Computed values

A surface Si atom (bonded to 2 O and C, and to Cl of the adsorbate; 1.9 Å below the adsorbate-free surface's top heavy atom) beside reacted ZrCl4 (split into Cl3Zr (on O) and Cl (on Si)) on amorphous SiO2 bearing 4.1 silicon-bound CH3 groups per square nanometer (θ = 0.69 nm⁻²) was studied in r2SCAN+rVV10 (remark: one small patch, and a learned potential made the glass; other products may be lower), where its shortest Si–O bond equals 1.62 angstrom, its maximum bond distance r_max(Si–O) equals 1.65 angstrom, its internuclear distance of the silicon-carbon bond equals 1.84 angstrom and its silicon–chlorine bond distance to the adsorbate equals 2.05 angstrom.